AlN(101̄0) with one NH₂ on each surface Al atom and one H on each surface N atom, Al atom (bonded to 3 C, and to N of the surface) of intact adsorbed AlMe3, adsorbed at a surface density of 1.08 × 10¹⁴ per cm² by r²SCAN ΔSCF on r²SCAN+rVV10 geometries (remark: not checked against measurements) → ΔBE(Al 2p3/2) vs. Al bonded to 3 C in AlMe3(g) -3.09 eV, initial-state part of the Al 2p3/2 shift relative to Al bonded to 3 C in gaseous AlMe3 -1.73 eV, screening part of the Al 2p3/2 shift with respect to Al bonded to 3 C in gaseous trimethylaluminium -1.36 eV